Computed values

Q: What does HSE06 hybrid DFT give for a neutral Nb-on-Ta antisite in Li2TaNbO6 [Pmm2] (40-atom cell, from the pure elements) (remark: doubtful: it includes the strain energy of another functional's geometry)?
A: The formation energy E_f is 0.52 eV.

Q: What does optB86b-vdW give for a neutral Rh vacancy in V6RhCo [Pm-3] (32-atom cell, from the pure elements) (remark: doubtful: it includes the strain energy of another functional's geometry)?
A: The formation energy E_f is 4.42 eV.

Task: estimate the r2SCAN+D3(BJ)-ATM result for neutral P on the Al site (P_Al) (site 5 of 5) in InAl5P2Sb4 [P1] (36-atom cell, μi = μi(pure element)) (remark: doubtful: it includes the strain energy of another functional's geometry).
Answer: formation energy E_f 2.23 eV

Task: estimate the HSE06 hybrid DFT result for the neutral Ag vacancy (V_Ag) in AgCu2Cl4 [P-42m] (28-atom cell, μi = μi(pure element)) (remark: doubtful: it includes the strain energy of another functional's geometry).
Answer: formation energy E_f 0.86 eV